Computed values

At the PBEsol level, ZrCd₂ (P6₃/mmc) shows a mean atomic volume of 20.5 A^3/atom.

At the PBEsol level, SnSiC₂ (P3m1) (P3m1 ordering, 38% unlike pairs) shows a hole effective mass (harmonic mean over directions) of 0.515 m_e and an energy per atom referenced to the P3m1-ordered phase with 25% unlike pairs of -7.030 meV/atom.

According to r2SCAN, SrCaRu₂O₆ (P4/mmm) (pressure: 12 GPa) has a theoretical VBM–CBM gap of 0.00 eV.

According to vdW-DF-cx, Cs₃Cl₂Br (Immm) (-3.6% [100] uniaxial strain) has a theoretical VBM–CBM gap of 4.72 eV.